C2NbSi [R3m, rhombohedral], (11-20) facet, slab thickness = 6.4 Å | PBEsol (remark: doubtful: the gap is so narrow that the bands may be crossed or inverted) | calculated electronic band gap 0.04 eV